Relaxed structures from a DFT study of Fe on Al's site at the As core of the 30° Shockley partial in AlAs (F-43m)

They can include metastable forms and reference structures, such as a clean host or a free molecule. Learned potentials proposed many of the starting structures, and made any amorphous part.

The defect in the dipole's cell (Al287As288Fe, net moment 5 μB), relaxed in r2SCAN:
576
Lattice="21.4726 -19.6914 0.9582 20.3661 19.6914 -0.876 0 0 16.0645" pbc="T T T"
As 12.512 9.414 -0.375
Al 14.848 10.224 -0.254
Al 28.768 10.244 -0.316
As 17.217 6.142 -0.204
As 24.185 6.133 -0.173
Al 19.539 6.952 -0.172
Al 26.494 6.954 -0.231
As 19.513 9.409 -0.188
As 26.465 9.406 -0.235
Al 21.833 10.224 -0.183
As 14.877 12.69 -0.233
Al 17.211 13.506 -0.158
Al 24.148 13.499 -0.18
As 21.944 2.856 -0.089
Al 17.281 3.686 -0.136
Al 24.251 3.679 -0.116
As 21.833 12.679 -0.15
As 24.169 15.949 -0.107
As 17.277 15.967 -0.072
Al 15.234 0.416 0.034
Al 22.067 0.401 0.034
Al 19.614 16.804 -0.047
As 12.995 -0.455 0.108
Al 26.91 -2.868 0.229
Al 13.002 -2.915 0.27
As 29.34 -6.956 0.387
As 31.687 -3.601 0.375
Al 10.741 -6.294 0.458
Al 31.668 -6.095 0.477
As 10.769 -3.889 0.462
As 8.401 -7.011 0.591
Al 6.101 -2.892 0.685
Al 34.046 -2.856 0.81
As 6.182 -0.463 0.872
Al 3.96 0.411 0.954
As 41.279 -0.424 1.061
Al 38.988 0.414 1.119
As 34.261 -0.397 1.19
As 4.253 2.865 1.215
Al 6.627 3.637 1.329
As 6.659 6.12 1.386
Al 34.58 3.771 1.465
As 34.592 6.212 1.505
Al 8.998 6.923 1.562
Al 11.345 10.256 1.611
As 9.542 -0.566 1.728
As 11.436 2.814 1.677
As 32.26 3.047 1.661
As 13.707 6.138 1.712
Al 29.95 7.017 1.655
As 29.939 9.458 1.674
Al 13.751 3.674 1.786
Al 27.708 3.696 1.829
As 20.706 6.134 1.844
As 27.66 6.151 1.773
Al 16.036 6.952 1.791
Al 23.021 6.952 1.834
As 16.022 9.414 1.766
As 22.993 9.407 1.822
Al 18.35 10.228 1.819
Al 25.307 10.227 1.781
As 25.302 12.678 1.811
As 18.456 2.862 1.894
As 25.414 2.86 1.899
Al 20.771 3.678 1.906
As 18.366 12.689 1.852
Al 20.691 13.51 1.869
Al 23.068 16.808 1.931
As 23.257 -0.422 2.044
As 30.124 -0.422 2.002
Al 11.748 0.378 2.029
Al 25.558 0.406 2.013
As 20.744 15.969 1.953
As 16.303 -0.412 2.099
Al 18.603 0.409 2.055
Al 32.269 0.676 2.103
As 18.768 -16.815 2.2
Al 21.09 -15.988 2.168
As 21.15 -13.526 2.246
As 21.08 -3.691 2.182
Al 16.43 -2.869 2.207
Al 23.396 -2.877 2.187
Al 16.54 -12.681 2.302
Al 23.477 -12.712 2.26
As 16.534 -10.229 2.328
As 23.495 -10.248 2.285
Al 18.85 -9.417 2.284
Al 25.824 -9.435 2.331
As 18.824 -6.961 2.266
As 25.815 -6.97 2.301
Al 14.177 -6.157 2.344
Al 21.14 -6.148 2.252
As 14.133 -3.7 2.299
As 28.104 -3.686 2.279
Al 30.434 -2.857 2.328
Al 28.143 -6.152 2.371
Al 9.549 -2.954 2.371
As 30.495 -10.283 2.472
Al 11.894 -9.441 2.459
As 11.878 -6.997 2.489
As 32.839 -6.951 2.515
Al 7.241 -6.182 2.609
Al 35.184 -6.171 2.723
As 7.248 -3.741 2.659
As 35.24 -3.704 2.805
Fe 7.54 0.438 2.753
Al 37.598 -2.894 2.9
As 2.849 -0.423 2.972
Al 0.565 0.416 3.026
As 37.82 -0.435 3.105
Al 35.544 0.405 3.178
As 7.846 2.826 3.331
As 35.683 2.872 3.435
Al 33.437 7.006 3.535
Al 10.176 3.603 3.617
As 10.195 6.09 3.598
As 12.518 9.423 3.643
Al 31.107 3.845 3.678
As 31.104 6.267 3.661
Al 12.515 6.945 3.697
Al 28.777 10.255 3.696
As 14.941 2.858 3.834
As 28.865 2.878 3.836
As 17.211 6.134 3.814
As 24.189 6.138 3.841
Al 19.535 6.949 3.846
Al 26.496 6.967 3.785
As 19.516 9.409 3.829
As 26.471 9.42 3.779
Al 14.85 10.235 3.763
Al 21.837 10.23 3.834
As 14.871 12.702 3.787
Al 24.167 13.518 3.834
As 21.945 2.858 3.924
Al 17.27 3.674 3.885
Al 24.248 3.683 3.899
As 21.849 12.689 3.866
Al 17.206 13.51 3.862
As 24.222 15.977 3.91
Al 22.09 0.404 4.04
Al 28.96 0.414 4
As 17.26 15.971 3.953
Al 19.596 16.804 3.972
As 19.794 -0.419 4.056
As 26.682 -0.426 4.058
Al 15.069 0.409 4.072
As 22.23 -16.813 4.171
Al 17.627 -15.984 4.224
Al 24.571 -15.997 4.183
As 17.606 -3.694 4.21
As 24.576 -3.698 4.218
Al 19.911 -2.874 4.181
As 12.737 -0.425 4.174
As 17.675 -13.522 4.296
As 24.634 -13.53 4.269
Al 19.995 -12.703 4.262
Al 26.97 -12.719 4.335
As 20.005 -10.242 4.29
Al 15.377 -9.422 4.347
Al 22.327 -9.428 4.289
As 15.353 -6.971 4.336
As 22.308 -6.968 4.268
Al 24.632 -6.158 4.295
Al 17.661 -6.15 4.276
Al 12.945 -2.876 4.293
Al 26.897 -2.877 4.256
As 13.07 -10.248 4.435
As 26.996 -10.248 4.352
As 29.341 -6.954 4.404
As 31.7 -3.61 4.396
Al 29.331 -9.435 4.456
Al 10.684 -6.13 4.477
Al 31.673 -6.105 4.495
As 10.632 -3.644 4.476
As 8.394 -6.989 4.601
Al 6.174 -2.855 4.714
Al 34.071 -2.877 4.81
As 6.418 -0.403 4.812
Al 4.108 0.406 4.953
As 41.212 -0.423 5.087
Al 32.229 0.674 5.079
As 34.373 -0.434 5.18
Al 38.924 0.418 5.155
As 4.276 2.872 5.223
Al 6.632 3.691 5.282
As 6.663 6.156 5.396
Al 34.585 3.765 5.466
As 34.593 6.207 5.524
As 32.274 3.023 5.643
Al 9.007 6.935 5.567
Al 11.347 10.261 5.628
As 11.4 2.796 5.711
As 13.697 6.122 5.732
Al 29.944 7.025 5.689
As 29.936 9.464 5.692
Al 13.737 3.653 5.815
Al 27.693 3.703 5.834
As 27.654 6.157 5.788
Al 16.029 6.944 5.808
Al 23.023 6.95 5.85
As 16.02 9.409 5.78
As 22.992 9.405 5.838
Al 18.349 10.225 5.834
Al 25.306 10.221 5.799
As 25.295 12.672 5.832
As 18.462 2.861 5.908
As 25.403 2.861 5.914
Al 20.776 3.677 5.923
As 20.708 6.133 5.86
As 18.368 12.686 5.864
Al 20.693 13.51 5.88
Al 23.068 16.814 5.929
As 16.322 -0.42 6.049
As 30.226 -0.387 5.99
Al 18.617 0.408 6.038
Al 25.519 0.405 6.049
As 20.746 15.97 5.959
As 23.229 -0.426 6.072
As 18.751 -16.814 6.222
Al 21.077 -15.985 6.185
As 21.076 -3.694 6.204
Al 16.433 -2.875 6.205
Al 23.39 -2.88 6.208
As 21.144 -13.524 6.263
Al 16.539 -12.682 6.32
Al 23.471 -12.705 6.274
As 16.534 -10.23 6.349
As 23.494 -10.242 6.301
Al 18.849 -9.419 6.303
Al 25.824 -9.43 6.349
As 18.821 -6.963 6.288
As 25.819 -6.964 6.318
Al 14.183 -6.166 6.343
Al 21.138 -6.152 6.271
As 14.137 -3.712 6.275
As 28.117 -3.674 6.295
Al 30.448 -2.832 6.339
Al 11.643 0.391 6.256
Al 11.893 -9.445 6.442
As 11.88 -7.002 6.431
Al 28.148 -6.144 6.389
As 30.498 -10.276 6.488
As 32.838 -6.948 6.537
Al 7.236 -6.206 6.633
Al 9.533 -3.001 6.615
Al 35.179 -6.156 6.747
As 7.228 -3.764 6.709
As 35.222 -3.686 6.844
Al 37.58 -2.879 6.926
As 2.856 -0.411 6.922
Al 7.334 0.429 6.947
Al 0.567 0.42 7.001
As 37.735 -0.415 7.146
As 9.524 -0.598 7.247
Al 35.44 0.451 7.273
As 7.776 2.851 7.32
As 35.659 2.901 7.465
Al 10.159 3.601 7.641
As 10.173 6.085 7.614
Al 33.428 7.011 7.552
Al 31.103 3.768 7.683
As 31.113 6.213 7.665
Al 12.505 6.938 7.713
As 12.513 9.417 7.659
Al 28.769 10.241 7.716
As 14.968 2.859 7.848
As 28.843 2.888 7.839
As 17.218 6.142 7.829
Al 26.493 6.954 7.808
As 19.514 9.41 7.845
As 26.465 9.406 7.798
Al 14.848 10.23 7.776
As 14.875 12.697 7.798
As 21.943 2.855 7.944
Al 17.284 3.686 7.898
Al 24.249 3.678 7.923
As 24.185 6.133 7.86
Al 19.541 6.952 7.862
Al 21.835 10.226 7.851
As 21.836 12.683 7.883
Al 17.21 13.51 7.873
Al 24.151 13.503 7.852
As 24.171 15.96 7.926
As 26.715 -0.417 8.047
Al 29.001 0.444 7.961
As 17.271 15.972 7.958
Al 19.608 16.807 7.983
As 12.987 -0.459 8.143
As 19.759 -0.417 8.079
Al 15.232 0.415 8.066
Al 22.065 0.399 8.067
As 22.231 -16.811 8.179
Al 17.613 -15.982 8.247
Al 24.57 -15.987 8.184
As 17.589 -3.69 8.227
As 24.581 -3.695 8.233
Al 19.899 -2.873 8.198
As 17.672 -13.522 8.315
As 24.631 -13.525 8.28
Al 19.991 -12.704 8.28
As 20.006 -10.243 8.307
Al 22.328 -9.429 8.307
As 22.311 -6.968 8.285
Al 24.634 -6.155 8.311
Al 17.651 -6.147 8.293
Al 13.012 -2.921 8.303
Al 26.901 -2.869 8.268
Al 26.967 -12.715 8.353
As 13.05 -10.229 8.45
As 26.995 -10.247 8.371
Al 15.366 -9.42 8.365
As 15.339 -6.966 8.354
As 29.34 -6.955 8.422
As 31.69 -3.605 8.415
Al 29.33 -9.434 8.473
Al 10.743 -6.302 8.487
Al 31.668 -6.094 8.512
As 10.775 -3.893 8.486
As 8.402 -7.012 8.618
Al 6.106 -2.897 8.735
Al 34.045 -2.821 8.851
As 6.147 -0.428 8.896
Al 3.908 0.439 8.991
As 41.255 -0.42 9.088
Al 38.959 0.414 9.145
As 34.2 -0.373 9.232
As 4.236 2.884 9.244
Al 6.601 3.678 9.318
As 6.654 6.143 9.417
Al 34.545 3.76 9.506
As 34.587 6.205 9.54
Al 9 6.928 9.592
Al 11.345 10.259 9.645
As 11.439 2.818 9.702
As 32.238 3.022 9.67
As 13.706 6.137 9.744
Al 29.954 7.009 9.691
As 29.941 9.451 9.703
As 9.591 -0.614 9.78
Al 13.76 3.676 9.82
As 27.663 6.145 9.806
Al 16.036 6.953 9.823
As 16.021 9.416 9.797
Al 25.308 10.222 9.815
As 25.3 12.675 9.843
As 18.459 2.861 9.928
As 25.418 2.857 9.934
Al 20.775 3.677 9.942
Al 27.716 3.688 9.875
As 20.708 6.133 9.878
Al 23.023 6.95 9.869
As 22.993 9.406 9.855
Al 18.349 10.229 9.851
As 18.364 12.691 9.883
Al 20.689 13.511 9.901
As 30.08 -0.433 9.974
As 20.738 15.971 9.984
Al 23.062 16.805 9.963
As 16.308 -0.415 10.128
As 23.254 -0.424 10.078
Al 11.783 0.399 10.076
Al 18.609 0.408 10.088
Al 25.555 0.402 10.054
As 18.755 -16.816 10.233
Al 21.078 -15.987 10.199
As 21.078 -3.693 10.214
Al 16.437 -2.872 10.238
Al 23.394 -2.879 10.221
As 21.144 -13.527 10.279
Al 16.532 -12.684 10.337
Al 23.47 -12.711 10.292
As 23.491 -10.248 10.319
Al 18.848 -9.42 10.317
As 18.823 -6.963 10.298
As 25.809 -6.972 10.336
Al 21.139 -6.151 10.284
As 14.141 -3.707 10.329
As 28.095 -3.694 10.313
Al 30.415 -2.84 10.349
Al 32.212 0.67 10.329
As 16.533 -10.232 10.36
Al 25.819 -9.435 10.367
Al 14.182 -6.164 10.375
Al 28.137 -6.155 10.406
Al 9.564 -3.015 10.416
As 30.495 -10.281 10.506
Al 11.896 -9.449 10.49
As 11.882 -7.005 10.517
As 32.838 -6.949 10.55
Al 7.243 -6.204 10.64
As 7.254 -3.757 10.693
Al 35.182 -6.162 10.755
As 35.238 -3.698 10.837
Al 7.495 0.409 10.78
Al 37.593 -2.886 10.933
As 2.831 -0.423 11.005
As 37.809 -0.43 11.135
Al 0.543 0.418 11.057
Al 35.516 0.38 11.225
As 7.819 2.82 11.315
As 35.665 2.86 11.468
Al 10.189 3.584 11.648
As 10.181 6.072 11.629
Al 33.434 7.005 11.569
Al 31.141 3.829 11.714
As 31.105 6.258 11.696
Al 12.508 6.935 11.73
As 12.512 9.414 11.676
Al 28.782 10.242 11.728
As 17.211 6.134 11.846
Al 26.502 6.961 11.819
As 26.473 9.414 11.812
Al 14.846 10.23 11.794
As 14.868 12.698 11.816
As 14.944 2.856 11.867
As 28.89 2.859 11.867
Al 17.273 3.675 11.917
Al 24.256 3.678 11.936
As 24.193 6.135 11.875
Al 19.536 6.95 11.878
As 19.514 9.409 11.86
Al 21.836 10.229 11.866
As 21.846 12.689 11.897
Al 17.202 13.509 11.893
Al 24.165 13.512 11.868
As 24.217 15.973 11.941
Al 28.991 0.384 12.02
As 21.951 2.857 11.959
As 17.257 15.971 11.983
Al 19.591 16.803 12.004
As 19.801 -0.419 12.09
As 26.692 -0.424 12.093
Al 15.084 0.407 12.103
Al 22.098 0.403 12.078
As 22.221 -16.812 12.201
Al 24.559 -15.99 12.219
As 17.608 -3.695 12.244
Al 19.913 -2.874 12.214
As 12.755 -0.43 12.205
Al 17.605 -15.989 12.256
As 17.671 -13.526 12.329
As 24.628 -13.527 12.304
Al 19.989 -12.705 12.295
As 20.002 -10.243 12.323
Al 22.325 -9.43 12.324
As 22.306 -6.969 12.302
Al 17.662 -6.15 12.308
Al 24.63 -6.158 12.33
As 24.574 -3.699 12.252
Al 12.956 -2.884 12.322
Al 26.893 -2.873 12.287
Al 26.965 -12.718 12.375
As 26.996 -10.249 12.387
Al 15.377 -9.423 12.38
As 15.354 -6.972 12.369
As 29.344 -6.952 12.436
As 31.704 -3.592 12.42
As 13.071 -10.249 12.469
Al 29.331 -9.433 12.49
Al 10.692 -6.15 12.51
Al 31.672 -6.085 12.523
As 10.649 -3.668 12.515
As 8.399 -7.002 12.632
Al 6.177 -2.899 12.749
Al 34.083 -2.856 12.851
As 6.429 -0.437 12.851
Al 32.282 0.671 12.926
Al 4.093 0.403 12.98
As 41.209 -0.424 13.121
Al 38.922 0.416 13.182
As 34.42 -0.443 13.268
As 4.269 2.863 13.252
Al 6.624 3.658 13.332
As 6.665 6.129 13.422
Al 34.573 3.766 13.498
As 34.597 6.21 13.557
Al 9.005 6.924 13.605
As 11.398 2.788 13.743
As 32.287 2.999 13.691
Al 29.951 7.018 13.721
As 29.939 9.458 13.729
Al 11.344 10.26 13.66
Al 13.735 3.651 13.846
As 13.694 6.119 13.764
As 27.661 6.147 13.821
Al 16.027 6.943 13.839
As 16.018 9.406 13.811
Al 25.306 10.218 13.83
As 18.463 2.862 13.94
As 25.418 2.858 13.95
Al 27.715 3.69 13.857
As 20.709 6.133 13.892
Al 23.024 6.949 13.881
As 22.992 9.403 13.87
Al 18.347 10.223 13.865
As 18.366 12.684 13.895
As 25.296 12.668 13.864
Al 20.69 13.509 13.913
As 30.287 -0.362 14.019
Al 20.777 3.677 13.954
As 20.744 15.968 13.989
Al 23.067 16.808 13.966
As 16.329 -0.42 14.083
As 23.246 -0.423 14.112
Al 18.622 0.408 14.071
Al 25.545 0.403 14.086
As 18.748 -16.814 14.25
Al 21.073 -15.986 14.22
As 21.078 -3.692 14.238
Al 16.434 -2.875 14.238
Al 23.392 -2.878 14.241
As 21.143 -13.525 14.296
Al 23.47 -12.706 14.312
As 23.494 -10.243 14.335
Al 18.849 -9.417 14.337
As 18.822 -6.96 14.322
Al 21.139 -6.149 14.305
As 14.139 -3.712 14.312
As 28.123 -3.672 14.322
Al 11.649 0.378 14.281
Al 16.539 -12.68 14.352
As 16.535 -10.227 14.383
Al 25.824 -9.432 14.384
As 25.82 -6.965 14.35
Al 14.183 -6.166 14.377
Al 28.149 -6.14 14.418
Al 30.447 -2.799 14.354
As 30.496 -10.284 14.519
Al 11.894 -9.448 14.476
As 11.882 -7.006 14.47
As 32.835 -6.948 14.565
Al 9.542 -3.005 14.643
Al 7.241 -6.219 14.664
As 7.239 -3.784 14.739
Al 35.18 -6.167 14.781
As 35.23 -3.701 14.875
Al 37.584 -2.882 14.961
As 2.864 -0.419 14.954
Al 0.575 0.418 15.03
Al 7.37 0.4 15.011
As 9.562 -0.614 15.241
As 37.777 -0.421 15.195
Al 35.495 0.45 15.286
As 7.781 2.832 15.36
As 35.673 2.902 15.492
As 10.172 6.077 15.648
Al 33.432 7.016 15.579
Al 10.161 3.59 15.683
Al 31.124 3.764 15.697
As 31.119 6.21 15.707
Al 12.502 6.935 15.747
As 14.965 2.86 15.88
As 28.861 2.889 15.879
Al 29.055 0.446 15.979
As 19.76 -0.415 16.114
As 26.756 -0.413 16.093
As 22.235 -16.813 16.209
Al 24.578 -15.999 16.232
Al 19.898 -2.87 16.231
Al 17.622 -15.98 16.279
As 17.677 -13.519 16.347
As 24.635 -13.534 16.312
Al 19.995 -12.701 16.313
As 20.009 -10.241 16.339
Al 22.33 -9.426 16.34
As 22.314 -6.965 16.317
Al 24.638 -6.152 16.343
Al 17.65 -6.145 16.326
As 17.588 -3.687 16.262
As 24.587 -3.691 16.265
Al 26.975 -12.734 16.39
As 26.998 -10.26 16.4
Al 15.366 -9.417 16.397
As 15.338 -6.962 16.389
As 13.051 -10.225 16.486
Al 29.33 -9.438 16.505
